- GaZn₂Nb in P4/mmm, #123: r²SCAN crystal density 8.14 g/cm³, energy relative to competing phases -24 meV/atom, cohesive energy 3.37 eV/atom, Fermi-level density of states 0.20 per eV per atom
- Rh₆FeB₃ in Cm, #8: r²SCAN crystal density 10.27 g/cm³, energy relative to competing phases 40 meV/atom, cohesive energy 5.88 eV/atom, Fermi-level density of states 0.68 per eV per atom
- Nb₂Ti₃Ni₃Li₄O₁₆ in Cm, #8: r²SCAN+U max. atomic moment 1.67 μ_B, μ0M 0.00 T, energy of the lowest non-ferromagnetic order relative to the ferromagnetic state -3 meV per magnetic atom
- TiNdGe in P4/nmm, #129: r²SCAN E_f -0.7 eV/atom
- AlCo₄Fe₃(112) surface in P4/mmm, #123: r²SCAN surface formation energy 2.7 J/m²
- Rb5TlSe4 in Pmmn: r²SCAN+rVV10 E_f -1.1 eV/atom
- MnSrN₂ in Pbca, #61, double counting: following, bands: pbesol, kelvin: 600: PBEsol+DMFT at 600 K minimum of the magnetic-ion character at the VBM and at the CBM (DMFT, 0 if gapless or if the gap is set by a wide band) 0.00 %, average long-lived magnetic moment of the Mn atoms from DMFT 2.18 μ_B
- V₁₀SrO₁₅ in Cmce, #64, double counting: fixed, bands: r2scan, kelvin: 600: r²SCAN+DMFT at 600 K with a fixed double counting, paramagnetic Eg (DMFT, paramagnetic) 0.0 eV, max. long-lived local moment mz (DMFT, PM phase) 1.95 μ_B, largest equal-time local moment along one axis in DMFT 2.22 μ_B
- Ru₂Mg₃(100) surface in P4₁32, #213: r²SCAN E_vac − EF 3.8 eV
- NiTi₂Zr(100) surface in Cmcm, #63, without spin polarization: r²SCAN E_vac − EF 3.9 eV
- Sc₃SbTe₃ in Pmmm, #47: derived from VASP (r²SCAN) and from the RPA on formation and cohesion (on r²SCAN's orbitals) RPA formation energy minus that of the density functional 0.048 eV/atom
- Mn₄Zr₃Si₄ in Immm, #71: PBEsol+DMFT at 600 K with a fixed double counting minimum of the magnetic-ion character at the VBM and at the CBM (DMFT, 0 if gapless or if the gap is set by a wide band) 0.00 %
- InNbHfC(20-21) surface in P6₃mc, #186: r²SCAN surface formation energy 2.0 J/m²
- Ni₅TiSc₄ in P4/mmm, #123: r²SCAN K0 125 GPa
- Al₃RhSc₃Si₂(21-30) surface in P-62m, #189: r²SCAN surface formation energy 1.6 J/m²
- Ni₃Fe₇(11-2) surface in C2/m, #12: r²SCAN surface formation energy 2.3 J/m²
- CoHfSi in Pnma, #62: r²SCAN+DMFT at 600 K with a fixed double counting minimum of the magnetic-ion character at the VBM and at the CBM (DMFT, 0 if gapless or if the gap is set by a wide band) 0.00 %
- V₃Ti in Fm-3m, #225, without spin polarization: r²SCAN crystal density 5.90 g/cm³, cohesive energy 4.58 eV/atom, Fermi-level density of states 1.859 per eV per atom
- MoPbF₆ in P-1, #2: r²SCAN (remark: the magnetic order is undecided) magnetic moment 0.2 Bohr magnetons per atom
- Mn2FeAl3 in P4/mmm: GGA-PBEsol K0 159 GPa
- Hf₃Sr₄O₁₀ in I4/mmm, #139: r²SCAN E_f -3.5 eV/atom
- In2AlSb3 in I-4m2: r²SCAN+rVV10 shear elastic modulus 25 GPa, elastic modulus (E) 65 GPa
- ordered In₀.₇₅Al₀.₂₅P in P-43m, #215: derived from G0W0@HSE06 one-shot GW bandgap correction ΔEg on top of HSE06 0.24 eV
- CrCsF₄ in P-62m, #189: r²SCAN+U computed smallest valence-to-conduction band separation at the same k-point 3.29 eV
- V3MoO6 in R3, transition: Néel: HSE06 fit to orders Weiss temperature θ from exchange constants fitted to HSE06 spin-configuration energies -529 K
- ordered CuIn₀.₅Al₀.₅Se₂ in I-4, #82: r²SCAN magnetic moment 0.0 Bohr magnetons per atom
- Ba2ScSbO6 in Fm-3m: r²SCAN K0 154 GPa
- MnCuAl2 in I4/mmm, (114) surface: r²SCAN surface formation energy 1.4 J/m²
- ordered Mg₀.₅Hg₀.₅F₂ in C2/c, #15: r²SCAN+rVV10 magnetic moment 0.0 Bohr magnetons per atom
- Co₆Mn₅Ge in P-3m1, #164: r²SCAN crystal density 8.46 g/cm³, energy relative to competing phases 46 meV/atom, cohesive energy 4.20 eV/atom, Fermi-level density of states 0.56 per eV per atom
- Ca3SbN in Pm-3m: diffusion Monte Carlo on cohesion (with LDA's fixed nodes, against r²SCAN+rVV10) diffusion Monte Carlo correction to the cohesive energy -0.34 eV/atom
- kusachiite (copper bismuth oxide): HSE06 magnetic moment 0.0 Bohr magnetons per atom